Computed values

Calculations on the V$_{B}$–N$_{B}$ center in h-boron nitride (at the measured lattice, charge 0, spin 1/2, about Cs symmetry, nucleus: B with 3 N at 1.39 to 1.49 Å, 1.39 Å from the atom with the most spin) with HSE06 hybrid DFT yield a ¹¹B nuclear quadrupole coupling eQV_zz/h of 3.37 MHz, an asymmetry parameter of the electric-field-gradient (EFG) tensor of 0.38, an atomic spin population (Voronoi partitioning) of 0.013 electrons, an integrated s spin density inside the atomic PAW sphere of 0.002 electrons and an atomic p spin population ρ$_p$ (PAW sphere) of 0.004 electrons. Calculations on B on C's site next to interstitial H in 3C-SiC in F-43m (3C polytype, charge +1, spin 1/2, about C2v symmetry, nucleus: B with 1 H at 1.18 Å and 4 Si at 2.01 to 2.03 Å, part of the defect and with the most spin) with HSE06 hybrid DFT (remark: probably depends on the cell's size) yield a ¹¹B nuclear quadrupole coupling eQV_zz/h of -0.99 MHz, an asymmetry parameter of the electric-field-gradient (EFG) tensor of 0.60, an atomic spin population (Voronoi partitioning) of 0.239 electrons, an integrated s spin density inside the atomic PAW sphere of 0.007 electrons and an atomic p spin population ρ$_p$ (PAW sphere) of 0.150 electrons.